compound & case & method & remark & harmonic wavenumber [cm-1] & harmonic wavenumber with D in place of H [cm-1] \\
\hline
SiO₂(101) (α-cristobalite, 4.9 single silanols/nm²) & band of the Hf-S stretch of SH bonded to Hf (mixed with the torsion of SH bonded to Hf; one mode per cell) at the reacting site after the step O-HfBr3* + H2S → O-HfBr2(SH)* + HBr (earlier: HfBr4 binds at O-H and loses Br as HBr), lateral cell size 1.6 nm² & r2SCAN+rVV10 & such values missed their lab check in r2SCAN+rVV10; the product may have lower forms; less sure, as it couples to atoms that were held & 338 & 328 \\